DFT results

1. LaNbGe₃ (P6₃/mmc, no. 194): DFT-r2SCAN nearest neighbours (Ge–Ge) 2.54 Å, nearest neighbours (Nb–Ge) 2.66 Å, nearest neighbours (La–Ge) 3.22 Å
2. MgGaAs (Cmcm, no. 63): DFT-r2SCAN nearest neighbours (Ga–Ga) 2.46 Å, nearest neighbours (Ga–As) 2.53 Å, nearest neighbours (Mg–As) 2.68 Å